Simulation summary

HSE06 ΔSCF on r2SCAN+rVV10 geometries predicts that a surface Zr atom (bonded to 6 O, and to Cl of the adsorbate; 1.3 Å below the adsorbate-free surface's top heavy atom; one of 4 alike) beside reacted PCl3 (split into Cl2P (on O and Zr) and Cl (on Zr)) on bare monoclinic ZrO2(-111) (coverage 0.75 per nm²) (remark: its lab check passed, but had no case like this; its calibration, in a metal, may not carry over; other products may be lower; less sure for a transition metal in a compound) has a Zr 3d5/2 binding energy (referenced to the vacuum level of the adsorbate-free surface, calibrated to one measured line) of 186.85 eV.